Simulation summary

HSEsol gives the (11-20) face of sodium beryllium arsenide (NaBeAs) [P6_3/mmc] (5.7 Å thin film) a calculated lowest direct band-gap energy E_dir of 1.931 eV.